DFT results

Crystal; Symmetry; Method; net magnetization [μB per atom]
Na2TiCrTe4; P2/m, no. 10; optB88-vdW; 0.50